An In atom (bonded to 5 O; 2.99 Å from the defect) at interstitial H (charge -1; as H on metal; nearest metals Zn at 1.7 Å, Zn at 1.8 Å, Zn at 2.9 Å, In at 3.0 Å and Ga at 3.6 Å) in low-density non-crystalline InGaZnO₄ (mass density 5.24 g/cm³) was studied in LAK on r²SCAN geometries (remark: such values missed their lab check, which had only other elements; a learned potential made the glass; usually not the lowest form at this charge; includes a lasting rearrangement of the glass), where its QCC C_Q for In-115 equals -392 MHz.
Within optB88-vdW on rev-vdW-DF2 geometries, an ordered monolayer of the thiol C10H5F17S (R-SH → RS* + H*, R = 1H,1H,2H,2H-perfluorodecyl, H* on a surface anion) on bare wurtzite ZnO(10-10) (2.98 molecules per nm², 1 per cell) (remark: not checked against measurements) is found to have an average reaction energy per adsorbate (uncoated surface and gas as reference, negative = favourable) of -3.10 eV.
Within rev-vdW-DF2, WO(OH)Cl₂ on Si-terminated tetragonal WSi₂(112) (remark: the surface itself rearranges) is found to have a nearest surface Si distance from adsorbate W of 2.51 Å, a minimum W(ads)-W(surf) bond distance of 3.11 Å, a nearest surface Si distance from adsorbate Cl of 2.20 Å, a nearest surface Si distance from adsorbate O of 1.71 Å, a nearest surface W distance from adsorbate O of 2.11 Å and a max. W-Cl bond length (adsorbate) of 2.68 Å.
Within HSE06 + Boltzmann transport with a constant relaxation time, LaRu₂Ge₂ (I4/mmm, #139) (r2SCAN structure) (remark: the same calculation in r2SCAN missed its lab check on Hall coefficients for a constant mean free path; so anisotropic that a polycrystal's value can lie far from the mean) is found to have a weak-field ordinary Hall coefficient at 295 K with the magnetic field along the a axis of 4.18 ×10⁻¹⁰ m³/C, a R_H (ordinary, B → 0, B ∥ c, T = 295 K, negative if electron-like) of 1.98 ×10⁻¹⁰ m³/C and a direction-averaged initial slope dρ_H/dB of the ordinary Hall resistivity at 295 K (negative if electron-like) of 3.44 ×10⁻¹⁰ m³/C.
A carbon–carbon defect pair (C_{Si}–C_{O}) in low quartz (SiO₂) (charge +1, spin 1/2, about C1 symmetry, nucleus: O with 1 C at 1.28 Å and 1 Si at 1.70 Å, 2.31 Å from the atom with the most spin) was studied in PBEsol on HSE06 geometries, where its isotropic hyperfine interaction with the oxygen-17 nucleus equals -20.0 MHz, its electron–nuclear dipolar coupling constant T for ¹⁷O (A∥ = A_iso + 2T) equals -10.0 MHz, its eQV_zz/h at the ¹⁷O nucleus equals -8.09 MHz and its net spin within the atom's Voronoi cell equals 0.059 electrons.
Within r²SCAN+rVV10, tetragonal (P42/nmc) ZrO2 with S on 6.25% of the anion sites (stress-free, Zr32O60S4 cell) (remark: not checked against measurements; the tetragonal cell is distorted, and is tetragonal only on average) is found to have a min(a_pc, b_pc, c_pc) of 5.167 Å, a length of the middle pseudocubic axis of 5.185 Å and a longest pseudocubic lattice constant of 5.323 Å.
Within r²SCAN+rVV10, a shorted capacitor of wurtzite ZnO (0001) between Pd(111) electrodes (8 cation planes thick, fcc Pd strained to fit the film, abrupt single-domain model, planes counted from the interface that the polarization points away from) (remark: not checked against measurements) is found to have a DOS at the Fermi level in cation layer 7 of 0.013 per eV per cation and a DOS at the Fermi level in cation layer 8 of 0.045 per eV per cation.
An In atom (bonded to 4 O; 3.30 Å from the defect) at interstitial H (charge -1; as a hydroxyl; nearest metals Ga at 2.3 Å, In at 2.5 Å, In at 2.7 Å, In at 2.9 Å and Zn at 3.2 Å) in amorphous In-Ga-Zn oxide (In:Ga:Zn = 2:2:1) was studied in HSE06 on r²SCAN geometries (remark: such values missed their lab check, which had only other elements; a learned potential made the glass; metals trap two of the electrons, and in HSE06 such forms are almost never as stable as charge +1), where its QCC C_Q for In-115 equals -341 MHz.
wurtzite-type Al₀.₆₇Sc₀.₃₃N doped with beryllium on 2.08% of the cation sites and oxygen on 2.08% of the anion sites (stress-free, one quasi-random Al31Sc16BeN47O cell, uniform polarization reversal through the layered hexagonal structure) was studied in DFT (PBEsol) (remark: the same calculation in r2SCAN+rVV10 missed its lab check; real films switch at far lower fields), where its forward-switching intrinsic E_c, from the steepest gradient of the energy–polarization path equals 8.7 MV/cm and its theoretical intrinsic coercivity from the steepest slope of the polarization-reversal path, backward equals 9.5 MV/cm.
the fragmentation of an isolated ScCl₃(OH₂) molecule into ScCl₃⁻ and H₂O upon electron attachment was studied in B2GP-PLYP-D3(BJ)//ωB97X-D3(BJ) (remark: not checked against measurements), where its thermodynamic threshold (T = 0 K) equals -0.52 eV.
Ga_Al near the a-Al₂O₃/a-InGaZnO₄ interface (0.3 Å into the amorphous InGaZnO4 from interface 1, at a site bonded to 5 O, Fermi level at the VBM of amorphous InGaZnO4, against α-Ga and fcc Al) was studied in DFT (r2SCAN) (remark: one site in one model; not checked against measurements), where its formation energy for a defect charge of 0 equals 3.05 eV.
An Al atom (bonded to 3 C, and to O of the surface) of intact adsorbed AlEt3 on OH-terminated 4H-SiC(0001) (one OH per surface Si atom) (coverage 1.02 per nm²) was studied in PBEsol ΔSCF on r²SCAN+rVV10 geometries (remark: its lab check passed, but had no case like this; an idealized termination; its calibration, in a metal, may not carry over), where its E_B(Al 2p3/2) (adsorbate-free surface E_vac = 0, calibrated to one experimental line) equals 76.90 eV.
Within hybrid DFT (HSE06), Sc-doped wurtzite GaN (50% of cations replaced), dopants in full columns along [0001] (stress-free, Ga24Sc24N48 cell) (remark: not checked against measurements) is found to have a thickness coupling coefficient kt² of 17.4 %.
Within HSE06-D3(BJ)//r²SCAN+rVV10, the reaction Ru(acac)2(CO)2 → Ru(acac)2(CO)* + CO (Ru(acac)2(CO)2 = bis(acetylacetonato)dicarbonylruthenium) on amorphous MoO₃ with 4.1 × 10¹⁴ OH/cm² (model of Mo native oxide) (1.46 nm² cell) (remark: not checked against measurements; one patch of a glass that a learned potential made) is found to have a reaction energy from the separated reactants to the separated products of -0.29 eV.
An ordered monolayer of the thiol C6H5F9S (R-SH → RS* + ½ H2, R = 1H,1H,2H,2H-perfluorohexyl) on adsorbate-free W(110) surface was studied in r²SCAN+rVV10 on rev-vdW-DF2 geometries (remark: not checked against measurements; a small difference, which magnifies errors), where its differential reaction energy per molecule from 2.36 to 2.83 molecules/nm² (negative = favorable) equals -2.7 eV and its differential reaction energy per molecule from 2.83 to 3.54 molecules/nm² (negative = favorable) equals -2.9 eV.
A Bi atom (bonded to 3 N) of gaseous tris(dimethylamido)bismuth (Bi(NMe2)3) (isolated molecule) was studied in RPBE ΔSCF on r²SCAN+rVV10 geometries (remark: its lab check passed, but lacked some of these elements), where its core-level Bi 4f7/2 binding-energy shift (relative to Bi bonded to 3 C in gaseous BiMe3) equals 0.33 eV.
Within PBE0-D3(BJ)/SMD//B3LYP-D4, the aqueous cleavage of the Sn-O bond of Sn(OH)3-OSn(OH)3 (a cluster model of SnO2) by HF (1 further explicit water, etchant at 1 mol/L, a path on which the metal first binds the new group) (remark: this method missed its lab check; the change with temperature is unreliable; the metal has fewer neighbors than in many solids, so may react far more easily than its film; the metal may hold too few waters; ωB97M-V's barriers on metals are below measured ones; forms with a further bridge, which can be much lower, were left out) is found to have a log₁₀(k_TST/s⁻¹) per bond (80 °C, [etchant] = 1 M) of 5.7.
One N2 molecule in amorphous Si₄₆N₃₂C₂₆H₂₈ (SiCN:H, [H] = 21 at.%) (at one cell's bottleneck, in a ring of 8 Si, 4 C and 4 N atoms, centred 1.53 Å from the nearest atom of the undisturbed glass, closest contact N to H 1.92 Å) was studied in r²SCAN on r²SCAN+rVV10 geometries (remark: not checked against measurements; the glass is a bond-switching model; for the intact gas, which may also react with the glass), where its E_TS − E_gas for permeation (TS: highest point of the easiest path through the glass, gas: free-gas reference state) equals 1.92 eV and its E_TS − E_min for diffusion (TS: highest point of the easiest path through the glass, min: lowest-energy site) equals 1.95 eV.
the reaction Ru(tmm)(CO)3* → Ru(CH2C(CH)CH2)(CO)3* + H* on Ru(0001) precovered with 7.5 NH per nm² (1.59 nm² cell, tmm: trimethylenemethane) was studied in harmonic transition-state theory on rev-vdW-DF2 (remark: this method missed its lab check on clean surfaces' barriers; may be too fast, as any rise to the separated fragments isn't counted), where its decadic logarithm of the forward rate coefficient in s⁻¹ at 200 °C equals 9.6, its decadic logarithm of the forward rate coefficient in s⁻¹ at 300 °C equals 10.2, its decadic logarithm of the forward rate coefficient in s⁻¹ at 400 °C equals 10.6 and its common logarithm of the reaction probability per surface collision from the gas phase at 300 °C, layer blocking not included equals 0.0.
TiSi₂ (Fddd, #70) (C54 structure, axes b < a < c, in shear on (011) along [01-1], other stresses relaxed) was studied in DFT (r2SCAN) (remark: not checked against measurements; in r2SCAN an instability sets in before the peak), where its shear strain (engineering) at peak stress equals 24.5 %.
Within binary-encounter-Bethe (BEB) theory on Hartree-Fock orbitals with an ωB97M-V threshold, gaseous nPr (name: propyl radical) (remark: not checked against measurements) is found to have a Maxwellian-averaged ionization rate coefficient at an electron temperature of 2 eV of 2.4e-16 m³/s, a Maxwellian-averaged ionization rate coefficient at an electron temperature of 3 eV of 1.6e-15 m³/s, a Maxwellian-averaged ionization rate coefficient at an electron temperature of 5 eV of 1e-14 m³/s and a Maxwellian-averaged ionization rate coefficient at an electron temperature of 10 eV of 5.5e-14 m³/s.
Within DFT (r2SCAN), Os2Al3-type Ru2Al3(110) roughened by a half-monolayer strip of its own atoms between two straight steps (steps about 14.3 Å apart, 124 Å² surface cell) (remark: not checked against measurements) is found to have a fraction of reflected electrons with conserved in-plane wavevector of 0.46 and a proportion of electrons scattered into another band on reflection of 0.45.
The band of the antisymmetric Si-N stretch of NH bonded to two Si (mixed with the bend of NH bonded to two Si; one mode per cell) at the reacting site after the step N-H* + Hf(NMe2)4 → N-Hf(NMe2)3* + HNMe2 on β-Si₃N₄(0001) covered with NH₂ (6.0 nm⁻²) and NH (6.0 nm⁻²) (1.5 nm² cell) was studied in rev-vdW-DF2 (remark: such values missed their lab check in r2SCAN+rVV10; the product may have lower forms), where its harmonic normal-mode frequency equals 906 cm^-1.
A free-standing (110) nanofilm (thickness 1.05 nm) of RhAl (Pm3̄m, #221) (5 atomic layers, with 8 F atoms/nm² adsorbed in an ordered layer on the top face, 300 K, current along [001], by projection on atomic spheres) was studied in DFT (r2SCAN), where its relative contribution of adsorbed fluorine to the ballistic conductance equals 1.8 %, its fraction of the ballistic conductance carried by layer 1 from the top (Al/Rh) equals 21.9 %, its fraction of the ballistic conductance carried by layer 2 from the top (Al/Rh) equals 18.0 %, its fraction of the ballistic conductance carried by layer 3 from the top (Al/Rh) equals 13.7 %, its fraction of the ballistic conductance carried by layer 4 from the top (Al/Rh) equals 16.5 % and its fraction of the ballistic conductance carried by layer 5 from the top (Al/Rh) equals 28.1 %.